Simulation summary

crystal, symmetry, functional, enthalpy of formation [eV per atom]
Nd3Cu3Sb4 (neodymium copper antimonide), I-43d, r2SCANh, -0.95